Computed values

crystal & space group & system & theory & remark & result \\
\hline
RuNiSi2 & P21 & - & rev-vdW-DF2 & doubtful: it includes the strain energy of another functional's geometry & ΔH$_{f}$ -0.56 eV/atom \\
rhombohedral Al$_{2}$InGaS$_{6}$ & R3 & - & MACE-MPA-0 (machine-learned potential) & - & bulk modulus B 86 GPa \\
rhombohedral Li$_{4}$Au$_{2}$InSn & R3m & - & revPBE & - & ΔH$_{f}$ -0.50 eV/atom \\
WMoTe$_{4}$ & - & two-dimensional crystal, biaxial strain ε$_{∥}$ = +2% & DFT-PBEsol & - & E$_{vac}$ − E$_{F}$ 4.58 eV \\